Formula & System & Functional & Remark & Result \\
\hline
gaseous Mo(NtBu)(NMe2) & name: (tert-butylimido)(dimethylamido)molybdenum & G0W0@ωB97X-D3(BJ)//ωB97X-D3(BJ) & not checked against measurements & binding energy of the occupied level numbered 1 from the HOMO, degenerate sets counted once 7.2 eV; binding energy of the occupied level numbered 2 from the HOMO, degenerate sets counted once 7.3 eV; binding energy of the occupied level numbered 3 from the HOMO, degenerate sets counted once 7.8 eV; binding energy of the occupied level numbered 4 from the HOMO, degenerate sets counted once 8.2 eV; binding energy of the occupied level numbered 5 from the HOMO, degenerate sets counted once 8.8 eV; binding energy of the occupied level numbered 6 from the HOMO, degenerate sets counted once 9.0 eV \\
gaseous TiCp2Cl & name: chlorobis(cyclopentadienyl)titanium & G0W0@ωB97X-D3(BJ)//ωB97X-D3(BJ) & not checked against measurements & binding energy of the occupied level numbered 1 from the HOMO, degenerate sets counted once 7.1 eV; binding energy of the occupied level numbered 2 from the HOMO, degenerate sets counted once 8.4 eV; binding energy of the occupied level numbered 3 from the HOMO, degenerate sets counted once 9.3 eV; binding energy of the occupied level numbered 4 from the HOMO, degenerate sets counted once 9.3 eV; binding energy of the occupied level numbered 5 from the HOMO, degenerate sets counted once 9.6 eV; binding energy of the occupied level numbered 6 from the HOMO, degenerate sets counted once 10.4 eV \\
gaseous Si(SiH3)Cl & name: chloro(silyl)silicon & G0W0@ωB97X-D3(BJ)//ωB97X-D3(BJ) & - & binding energy of the occupied level numbered 1 from the HOMO, degenerate sets counted once 8.7 eV; binding energy of the occupied level numbered 2 from the HOMO, degenerate sets counted once 11.9 eV; binding energy of the occupied level numbered 3 from the HOMO, degenerate sets counted once 12.3 eV; binding energy of the occupied level numbered 4 from the HOMO, degenerate sets counted once 12.5 eV; binding energy of the occupied level numbered 5 from the HOMO, degenerate sets counted once 12.9 eV; binding energy of the occupied level numbered 6 from the HOMO, degenerate sets counted once 16.1 eV \\
gaseous NS & name: nitrogen monosulfide & G0W0@ωB97X-D3(BJ)//ωB97X-D3(BJ) & not checked against measurements & binding energy of the occupied level numbered 1 from the HOMO, degenerate sets counted once 9.1 eV; binding energy of the occupied level numbered 2 from the HOMO, degenerate sets counted once 13.0 eV; binding energy of the occupied level numbered 3 from the HOMO, degenerate sets counted once 13.4 eV; binding energy of the occupied level numbered 4 from the HOMO, degenerate sets counted once 13.9 eV; binding energy of the occupied level numbered 5 from the HOMO, degenerate sets counted once 14.0 eV; binding energy of the occupied level numbered 6 from the HOMO, degenerate sets counted once 14.5 eV \\
gaseous Ni(CO)(PF3) & name: carbonyl(trifluorophosphine)nickel & G0W0@ωB97X-D3(BJ)//ωB97X-D3(BJ) & not checked against measurements & binding energy of the occupied level numbered 1 from the HOMO, degenerate sets counted once 7.9 eV; binding energy of the occupied level numbered 2 from the HOMO, degenerate sets counted once 8.0 eV; binding energy of the occupied level numbered 3 from the HOMO, degenerate sets counted once 8.2 eV; binding energy of the occupied level numbered 4 from the HOMO, degenerate sets counted once 8.2 eV; binding energy of the occupied level numbered 5 from the HOMO, degenerate sets counted once 8.5 eV; binding energy of the occupied level numbered 6 from the HOMO, degenerate sets counted once 13.1 eV \\
gaseous Fe(CO)4(PH3) & name: tetracarbonyl(phosphine)iron & G0W0@ωB97X-D3(BJ)//ωB97X-D3(BJ) & not checked against measurements & binding energy of the occupied level numbered 1 from the HOMO, degenerate sets counted once 7.8 eV; binding energy of the occupied level numbered 2 from the HOMO, degenerate sets counted once 9.1 eV; binding energy of the occupied level numbered 3 from the HOMO, degenerate sets counted once 12.0 eV; binding energy of the occupied level numbered 4 from the HOMO, degenerate sets counted once 14.3 eV; binding energy of the occupied level numbered 5 from the HOMO, degenerate sets counted once 14.3 eV; binding energy of the occupied level numbered 6 from the HOMO, degenerate sets counted once 14.8 eV \\
gaseous Zn(OH) & name: hydroxozinc & G0W0@ωB97X-D3(BJ)//ωB97X-D3(BJ) & not checked against measurements & binding energy of the occupied level numbered 1 from the HOMO, degenerate sets counted once 8.6 eV; binding energy of the occupied level numbered 2 from the HOMO, degenerate sets counted once 10.8 eV; binding energy of the occupied level numbered 3 from the HOMO, degenerate sets counted once 11.2 eV; binding energy of the occupied level numbered 4 from the HOMO, degenerate sets counted once 11.9 eV; binding energy of the occupied level numbered 5 from the HOMO, degenerate sets counted once 15.0 eV; binding energy of the occupied level numbered 6 from the HOMO, degenerate sets counted once 17.6 eV \\
gaseous SbCl2(NHMe) & name: dichloro(methylamido)antimony & G0W0@ωB97X-D3(BJ)//ωB97X-D3(BJ) & - & binding energy of the occupied level numbered 1 from the HOMO, degenerate sets counted once 9.7 eV \\
gaseous AlMe2(NH2) & name: amidodimethylaluminium & G0W0@ωB97X-D3(BJ)//ωB97X-D3(BJ) & - & binding energy of the occupied level numbered 1 from the HOMO, degenerate sets counted once 9.8 eV \\
gaseous AlMe(NMe2) & name: (dimethylamido)(methyl)aluminium & G0W0@ωB97X-D3(BJ)//ωB97X-D3(BJ) & not checked against measurements & binding energy of the occupied level numbered 1 from the HOMO, degenerate sets counted once 7.5 eV; binding energy of the occupied level numbered 2 from the HOMO, degenerate sets counted once 8.6 eV; binding energy of the occupied level numbered 3 from the HOMO, degenerate sets counted once 10.6 eV; binding energy of the occupied level numbered 4 from the HOMO, degenerate sets counted once 11.1 eV; binding energy of the occupied level numbered 5 from the HOMO, degenerate sets counted once 12.5 eV; binding energy of the occupied level numbered 6 from the HOMO, degenerate sets counted once 12.9 eV \\
gaseous ZnMe(OCH2CF3) & name: methyl(2,2,2-trifluoroethoxo)zinc & G0W0@ωB97X-D3(BJ)//ωB97X-D3(BJ) & - & binding energy of the occupied level numbered 1 from the HOMO, degenerate sets counted once 10.5 eV \\
gaseous WF3Cl3 & name: trichlorotrifluorotungsten & G0W0@ωB97X-D3(BJ)//ωB97X-D3(BJ) & not checked against measurements & binding energy of the occupied level numbered 1 from the HOMO, degenerate sets counted once 11.9 eV; binding energy of the occupied level numbered 2 from the HOMO, degenerate sets counted once 12.5 eV; binding energy of the occupied level numbered 3 from the HOMO, degenerate sets counted once 12.6 eV; binding energy of the occupied level numbered 4 from the HOMO, degenerate sets counted once 12.9 eV; binding energy of the occupied level numbered 5 from the HOMO, degenerate sets counted once 13.0 eV; binding energy of the occupied level numbered 6 from the HOMO, degenerate sets counted once 14.0 eV \\
gaseous IrCp(py) & name: (cyclopentadienyl)(pyridine)iridium & G0W0@ωB97X-D3(BJ)//ωB97X-D3(BJ) & not checked against measurements & binding energy of the occupied level numbered 1 from the HOMO, degenerate sets counted once 7.4 eV; binding energy of the occupied level numbered 2 from the HOMO, degenerate sets counted once 8.3 eV; binding energy of the occupied level numbered 3 from the HOMO, degenerate sets counted once 8.9 eV; binding energy of the occupied level numbered 4 from the HOMO, degenerate sets counted once 8.9 eV; binding energy of the occupied level numbered 5 from the HOMO, degenerate sets counted once 9.8 eV; binding energy of the occupied level numbered 6 from the HOMO, degenerate sets counted once 9.8 eV \\
gaseous BF3 & name: boron trifluoride & G0W0@ωB97X-D3(BJ)//ωB97X-D3(BJ) & - & binding energy of the occupied level numbered 1 from the HOMO, degenerate sets counted once 16.0 eV; binding energy of the occupied level numbered 2 from the HOMO, degenerate sets counted once 16.8 eV; binding energy of the occupied level numbered 3 from the HOMO, degenerate sets counted once 17.2 eV; binding energy of the occupied level numbered 4 from the HOMO, degenerate sets counted once 18.9 eV \\
gaseous SiEt2Cl2 & name: dichlorodiethylsilane & G0W0@ωB97X-D3(BJ)//ωB97X-D3(BJ) & - & binding energy of the occupied level numbered 1 from the HOMO, degenerate sets counted once 10.7 eV; binding energy of the occupied level numbered 2 from the HOMO, degenerate sets counted once 11.6 eV; binding energy of the occupied level numbered 3 from the HOMO, degenerate sets counted once 11.9 eV; binding energy of the occupied level numbered 4 from the HOMO, degenerate sets counted once 12.5 eV; binding energy of the occupied level numbered 5 from the HOMO, degenerate sets counted once 12.9 eV; binding energy of the occupied level numbered 6 from the HOMO, degenerate sets counted once 12.9 eV \\
gaseous YCl3 & name: yttrium trichloride & G0W0@ωB97X-D3(BJ)//ωB97X-D3(BJ) & not checked against measurements & binding energy of the occupied level numbered 1 from the HOMO, degenerate sets counted once 11.7 eV; binding energy of the occupied level numbered 2 from the HOMO, degenerate sets counted once 12.0 eV; binding energy of the occupied level numbered 3 from the HOMO, degenerate sets counted once 12.6 eV; binding energy of the occupied level numbered 4 from the HOMO, degenerate sets counted once 13.1 eV; binding energy of the occupied level numbered 5 from the HOMO, degenerate sets counted once 24.1 eV; binding energy of the occupied level numbered 6 from the HOMO, degenerate sets counted once 24.3 eV \\